Computed values

chalcopyrite BeSiAs2 by GW (G₀W₀@PBEsol) -> calculated smallest direct gap 1.561 eV